Compound & Symmetry & Case & Method & Remark & Result \\
\hline
Hf2TiNbN4 & Imma & Imma order with 46% unlike pairs & PET-MAD-S 1.6 (machine-learned potential) & - & formation energy -1.74 eV/atom \\
ordered InP$_{0.5}$As$_{0.5}$ & P$\bar{4}$m2, no. 115 & uniaxial [001] strain of +4.5%, laterally clamped & PET-OMAD-S (machine-learned potential) & - & energy relative to the unstrained cell 13.36 meV/atom; uniaxial stress, positive in tension 3.486 GPa \\
ordered PbGe$_{0.5}$Sn$_{0.5}$ & P3m1, no. 156 & P = 4 GPa & PBE & doubtful & density of states at the Fermi level 0.228 states/eV per atom; mean Fermi velocity 4.722 10⁵ m/s \\
Hf2SnGeO8 & Immm & +0.5% biaxial strain in the (100) plane & r2SCAN & - & lattice constant a 6.232 Å; lattice constant b 6.692 Å; lattice constant c 6.743 Å; density 7.987 g/cm³; mean distance to the nearest neighbour 1.974 Å; shortest distance from Hf to its first shell of neighbours 2.049 Å \\
ordered Ga$_{0.75}$Al$_{0.25}$P$_{0.5}$As$_{0.5}$ & Cm, no. 8 & +1.5% strain applied along the [001] axis & PBE & doubtful & mean electronic relative permittivity 11.45; long-wavelength refractive index (mean over directions) 3.384 \\
yttrium scandium aluminum nitride (YScAl$_2$N$_4$) & C2/m, no. 12 & - & r2SCAN & - & volume 10.7 Å³/atom \\
Au3Zn & Pm-3m & - & optB88-vdW & - & lowest optical phonon at the zone centre (negative if imaginary) 69.12 cm⁻¹ \\
silver lead hafnium oxide (Ag$_2$PbHfO$_4$) & P$\bar{3}$m1, no. 164 & - & MACE-MPA-0 (machine-learned potential) & - & formation energy -1.45 eV/atom \\
cubic perovskite SnCaO$_3$ & - & - & rigid-ion Morse (force field) & without LO-TO splitting & highest zone-center phonon frequency 780 cm-1 \\
ordered MoSSe$_{0.25}$Te$_{0.75}$ & Pm, no. 6 & - & HSE06 & - & calculated band gap 1.27 eV \\
zirconium niobium carbide (Zr$_3$NbC$_4$) & Pm$\bar{3}$m, no. 221 & - & r2SCAN & - & density of states within about 0.2 eV of the Fermi level 0.197 states/eV per atom \\
VCr3N4 & Pmmm & - & PET-OMat-S (machine-learned potential) & not the ground state & formation energy -0.59 eV/atom \\
Ta-Ir-Co compound TaIrCo$_2$ & P4/mmm, no. 123 & - & PBEsol+SOC & - & density of states within about 0.2 eV of the Fermi level 0.804 states/eV per atom; mean Fermi velocity 3.055 10⁵ m/s \\
delafossite InCuO$_2$ & R$\bar{3}$m, no. 166 & -3% (0001) biaxial strain, out-of-plane dimension fixed & PBEsol & - & energy relative to the unstrained cell 21.98 meV/atom; mean in-plane stress, positive in tension -8.739 GPa \\
Rb2HCl & P4/mbm & - & PET-OMAD-S (machine-learned potential) & - & volume 27.2 Å³/atom \\
MgAu2Al & P63/mmc & - & PBE & doubtful: the k-mesh, or the interpolation on it, may be too coarse & density of states within about 0.2 eV of the Fermi level 0.219 states/eV per atom \\